DFT results

Formula, Space group, Case, Theory, Remark, Result, measured
δ-Sb2Te, -, "biaxially strained by +3% in the (0001) plane, cell otherwise fixed", rVV10, -, "density of states within about 0.2 eV of the Fermi level 0.051 states/eV per atom; energy relative to the unstrained cell 17.29 meV/atom; mean in-plane stress, positive in tension 2.583 GPa", -
FeCo3Pt2, P2/m, -, AM05, -, density of states within about 0.2 eV of the Fermi level 1.125 states/eV per atom; spin polarisation near the Fermi level -57.78 %; largest spin moment on one atom 2.715 μB, -
Al5N2As2Sb, R3m, -, LDA, doubtful, density of states within about 0.2 eV of the Fermi level 0.188 states/eV per atom, -
Ni2AlSi, Fm-3m, same cell size and shape as Ru2AlSi, PBEsol, -, density of states within about 0.2 eV of the Fermi level 0.354 states/eV per atom; mean Fermi velocity 7.053 10⁵ m/s; largest spin moment on one atom 0.000 μB, -
discandium carbide, P-3m1, "biaxially strained by +1% in the (0001) plane, cell otherwise fixed", PBEsol, -, "density of states within about 0.2 eV of the Fermi level 0.950 states/eV per atom; mean Fermi velocity 2.095 10⁵ m/s; energy relative to the unstrained cell 2.763 meV/atom; mean in-plane stress, positive in tension 2.405 GPa", -
Y3PtNi2, P4/mmm, -, r²SCAN, -, density of states within about 0.2 eV of the Fermi level 0.609 states/eV per atom, -
Li5Ag, P-62m, -, TPSS, -, density of states within about 0.2 eV of the Fermi level 0.403 states/eV per atom, -
rutile vanadium dioxide, P4_2/mnm, "ε_[110] = +2%, uniaxial", LDA, -, density of states within about 0.2 eV of the Fermi level 0.654 states/eV per atom; spin polarisation near the Fermi level 55.43 %; largest spin moment on one atom 0.748 μB, -
B2 MnPd, Pm-3m, -, LDA, not the ground state, density of states within about 0.2 eV of the Fermi level 0.689 states/eV per atom; spin polarisation near the Fermi level -60.04 %; largest spin moment on one atom 3.678 μB, "MnPd (P4/mmm): ordered moment 4.4 μB (for Mn, neutron diffraction)"
CaZn2Ga3, P6/mmm, -, PBEsol, -, density of states within about 0.2 eV of the Fermi level 0.375 states/eV per atom; shear modulus (Hill average) 20.04 GPa; Young's modulus (Hill average) 54.24 GPa; elastic constant C11 86.97 GPa; elastic constant C12 39.35 GPa; elastic constant C13 44.62 GPa, -
ordered TaZrGe0.5Si0.5, P4mm, -, WC, -, density of states within about 0.2 eV of the Fermi level 0.676 states/eV per atom, -
lanthanum dibromide, R3m, (0001) in-plane biaxial strain of +2.4%, rVV10, "doubtful: the average over energy may be far from the value at the Fermi level itself, and can even change the other way", density of states within about 0.2 eV of the Fermi level 1.565 states/eV per atom, -
TiCu2Zn, Fm-3m, -, PBEsol, -, density of states within about 0.2 eV of the Fermi level 0.413 states/eV per atom; mean Fermi velocity 4.409 10⁵ m/s; shear modulus (Hill average) 58.38 GPa; Young's modulus (Hill average) 154.8 GPa; elastic constant C11 178.0 GPa; elastic constant C12 132.9 GPa, -
CaZnAl2, R-3m, -, r2SCAN+D3(BJ)+SOC, -, density of states within about 0.2 eV of the Fermi level 0.379 states/eV per atom; mean Fermi velocity 6.807 10⁵ m/s, -
Ni2CuAl, Pmmm, -, PBEsol, -, "density of states within about 0.2 eV of the Fermi level 0.350 states/eV per atom; mean Fermi velocity 5.562 10⁵ m/s; shear modulus (Hill average) 75.43 GPa; Young's modulus (Hill average) 199.4 GPa; Drude plasma energy (mean over directions) 5.459 eV; resistivity times mean free path, ρλ (mean over directions) 10.64 10⁻¹⁶ Ω m²", -
SnAg4In3, P-6m2, -, r²SCAN, doubtful, density of states within about 0.2 eV of the Fermi level 0.426 states/eV per atom, -
Lu3As2S, P-3m1, on the lattice of Sc3As2S, HSE06, -, density of states within about 0.2 eV of the Fermi level 0.189 states/eV per atom, -
Sc3As2S, Immm, -, TPSS, -, density of states within about 0.2 eV of the Fermi level 0.297 states/eV per atom, -
Ti3NiRh2, P4/mmm, -, WC, -, density of states within about 0.2 eV of the Fermi level 1.280 states/eV per atom, -
ScPt, Cmcm, -, WC, -, density of states within about 0.2 eV of the Fermi level 0.752 states/eV per atom; mean Fermi velocity 3.934 10⁵ m/s, -
NaCl-type cadmium selenide, -, (001) in-plane biaxial strain of +2%, PBEsol, -, "density of states within about 0.2 eV of the Fermi level 0.295 states/eV per atom; mean Fermi velocity 4.092 10⁵ m/s; energy relative to the unstrained cell 6.874 meV/atom; mean in-plane stress, positive in tension 2.404 GPa", -
ZrSe3, P21/m, -3% biaxial strain in the (001) plane, rVV10, -, "density of states within about 0.2 eV of the Fermi level 0.168 states/eV per atom; energy relative to the unstrained cell 17.35 meV/atom; mean in-plane stress, positive in tension -3.736 GPa", -
AuInSb2, P4/mmm, -, r²SCAN, -, density of states within about 0.2 eV of the Fermi level 0.433 states/eV per atom, -
TaNiGe, P-62m, -, HSE06, -, density of states within about 0.2 eV of the Fermi level 0.410 states/eV per atom, -
NbVMn2, Fm-3m, -, PBEsol+SOC, -, density of states within about 0.2 eV of the Fermi level 0.396 states/eV per atom, -
Sr2TiNbO6, I4/m, -, HSEsol, -, density of states within about 0.2 eV of the Fermi level 0.188 states/eV per atom, -
Ca2Ag3, P-3m1, -, r²SCAN, -, "density of states within about 0.2 eV of the Fermi level 0.489 states/eV per atom; Drude plasma energy (mean over directions) 4.660 eV; Drude plasma energy (in the basal plane) 4.722 eV; Drude plasma energy (along c) 4.533 eV; resistivity times mean free path, ρλ (mean over directions) 16.04 10⁻¹⁶ Ω m²; resistivity times mean free path, ρλ (in the basal plane) 16.23 10⁻¹⁶ Ω m²", -
CsAgAlF6, C2, -, PBEsol+D3, -, density of states within about 0.2 eV of the Fermi level 0.687 states/eV per atom, -
CaZnSi, Imma, on the lattice of CaAlSi, PBEsol, -, "density of states within about 0.2 eV of the Fermi level 0.366 states/eV per atom; Drude plasma energy (mean over directions) 5.372 eV; resistivity times mean free path, ρλ (mean over directions) 13.66 10⁻¹⁶ Ω m²", -
Ti4C3, C2/m, same cell size and shape as V4C3, r2SCAN+SOC, -, density of states within about 0.2 eV of the Fermi level 0.292 states/eV per atom, -
Zr3PtCu2Al3, P-62m, -, rMS-RPBEl, -, density of states within about 0.2 eV of the Fermi level 0.497 states/eV per atom, -
SrZnSn, P6_3/mmc, -, r²SCAN, -, density of states within about 0.2 eV of the Fermi level 0.207 states/eV per atom, -